Calculated properties

According to DD-PBE0 on HSE06 geometries, carbon replacing oxygen in monoclinic zirconium(IV) oxide [P21/c, No. 14] (charge +1, spin 1/2, on the O site with 3 Zr at a mean 2.09 Å, about C1 symmetry, nucleus: Zr with 7 O at 2.04 to 2.31 Å, 3.22 Å from the atom with the most spin) (remark: this charge is never the stable one; the isotropic part is numerically unsure by about 3 MHz; the isotropic part lacks core polarization) has an a_iso(⁹¹Zr) of -12.1 MHz.
At the r2SCAN on HSE06 geometries level, fluorine replacing oxygen in ordered Hf0.5Zr0.5O2 [Pc, No. 7] (polar orthorhombic phase, Hf and Zr in alternate (001) planes, charge 0, spin 1/2, on the O site with 1 Hf and 2 Zr at a mean 2.11 Å, about C1 symmetry, nucleus: Zr with 7 O at 2.07 to 2.22 Å, 3.33 Å from the atom with the most spin) (remark: hardly checked against measurements for such a metal; much of the isotropic part may be the PAW potential's error; the isotropic part is numerically unsure by about 3 MHz; the orbital term is left out, and may be large; the isotropic part lacks core polarization; in a test radical the isotropic part was over 25% off the all-electron value) shows an a_iso(⁹¹Zr) of 20.3 MHz.